- BiSbSe3 (P21/m): LDA (remark: doubtful: it includes the strain energy of another functional's geometry) energy relative to the R3m order with 33% unlike pairs -3.293 meV/atom